First-principles data

[SOGGA] titanium diselenide [No. 166], +0.8% biaxial strain in the (0001) plane: average Fermi velocity = 3.659 10⁵ m/s
[HISS] NbWMo2 [No. 225], on the lattice of NbWCr2 (remark: doubtful): average Fermi velocity = 9.860 10⁵ m/s